Simulation summary

Hf4InSnB2 (P-6m2) / r2SCAN / states at the Fermi level 0.39 per eV per atom
Hf3Si (Pm-3m) / r2SCAN / states at the Fermi level 0.60 per eV per atom
Sc2AgS (Cmcm) / r2SCAN / states at the Fermi level 0.51 per eV per atom
Ca3Au2Ga9 (Immm) / r2SCAN / states at the Fermi level 0.23 per eV per atom
NiSi4P4 (P1) / r2SCAN / states at the Fermi level 0.073 per eV per atom
MnRh8Pt2 (C2/m) / r2SCAN / states at the Fermi level 1.26 per eV per atom
Sc5Se2 (C2/c) / r2SCAN / states at the Fermi level 0.94 per eV per atom
U2MnCo3Si4 (P-4m2) / r2SCAN / states at the Fermi level 0.60 per eV per atom
SrCa3GeSi3 (Pmm2) / r2SCAN / states at the Fermi level 0.35 per eV per atom
Fe6RhPd12 (R-3) / r2SCAN / states at the Fermi level 0.65 per eV per atom
CoPtAsO6 (P-31c) / r²SCAN+U / states at the Fermi level 0.35 per eV per atom
La2Rh2Sn (P4/mbm) / r2SCAN / states at the Fermi level 0.56 per eV per atom
HfTi2Rh5 (Pbam) / r2SCAN / states at the Fermi level 0.46 per eV per atom
InGa2Te4 (I-42m) / r²SCAN+rVV10 / states at the Fermi level 0.34 per eV per atom
Hf3CoIrCuAl3 (P-6) / r2SCAN / states at the Fermi level 0.21 per eV per atom
SrPdBi2 (Cmcm) / r²SCAN+rVV10 / states at the Fermi level 0.39 per eV per atom
YFeAl (Amm2) / r2SCAN / states at the Fermi level 0.57 per eV per atom
SrPdP (I41md) / r2SCAN / states at the Fermi level 0.40 per eV per atom
V12PtGa3 (Pmmm) / r2SCAN / states at the Fermi level 1.02 per eV per atom
Sc3Ir4In (R-3m) / r2SCAN / states at the Fermi level 0.034 per eV per atom
SrCa14Mg (P4/mmm) / r2SCAN / states at the Fermi level 1.11 per eV per atom
SrCaAg2 (P4/mmm) / r2SCAN / states at the Fermi level 0.78 per eV per atom
Pd5BiTe (P4/mmm) / r2SCAN / states at the Fermi level 0.64 per eV per atom
Ti3NbAl2C2 (P3m1) / r2SCAN / states at the Fermi level 0.33 per eV per atom